| Formula | Symmetry | Case | Method | Ionization energy [eV] |
|---|---|---|---|---|
| Cd$_{2}$Si$_{2}$SbP$_{3}$(001) slab | C2 | - | r2SCAN | 4.7 |
| ZnAl$_{2}$Se$_{2}$S$_{2}$(101) slab | Imma | - | r2SCAN | 5.9 |
| orthorhombic CaTiO$_{3}$(001) slab | Pnma | - | r2SCAN | 6.4 |
| NaGeN | P63mc | (11-20) surface | r2SCAN | 3.1 |
| ScSbTe$_{3}$(001) slab | Pnma | - | r2SCAN | 5.1 |
| anti-Ruddlesden-Popper Sr$_{4}$Sb$_{2}$O(001) slab | - | - | r2SCAN | 3.5 |
| Ag$_{2}$MgGeO$_{4}$(010) slab | Pc | - | r2SCAN | 5.4 |
| B1 PbSe(100) slab | - | - | r²SCAN+rVV10 | 4.6 |
| CuBC$_{4}$N$_{4}$(110) slab | P-43m | - | r2SCAN | 7.3 |
| Be(OH)2 | P212121 | (101) surface | r²SCAN+rVV10 | 6.7 |
| LaMg$_{2}$H$_{7}$(100) slab | P4$_{1}$2$_{1}$2 | - | r2SCAN | 5.2 |
| zircon-type ScAsO$_{4}$(100) slab | I4$_{1}$/amd | - | r2SCAN | 8.0 |
| BaMg2O3 | C2/m | (001) surface | r2SCAN | 3.1 |
| perovskite LaWN$_{3}$(11-20) slab | - | - | r2SCAN | 5.4 |
| RbKSiO$_{3}$(010) slab | C2/m | - | r2SCAN | 5.1 |
| rhombohedral Al$_{4}$C$_{3}$(0001) slab | R-3m | - | r2SCAN | 4.1 |